Within r2SCAN, the (1 0 2) face of Mn₃Sn₂ (space group Pnma) is found to have a work function of 4.39 eV.